PBEsol on r2SCAN+rVV10 geometries run on slab model of the tetragonal Hf0.5Zr0.5O2 (101) surface (P42/nmc, free-standing, 6 cation layers), hkl for a, b, c = 3.6, 3.6, 5.2 Å, Hf and Zr on alternating planes, no adsorbates, 2 Lu_Hf and 1 V_O in each 45 Å² surface cell, dopants in cation layer 1 (remark: not checked against measurements; the doped film is only metastable) finished: Lu substitution energy, bixbyite-structure Lu2O3 consumed and monoclinic HfO2 produced = -0.499 eV per Lu, vacuum-level offset of the doped film minus that of the undoped film (dopant-side face relative to the opposite face) = -0.33 eV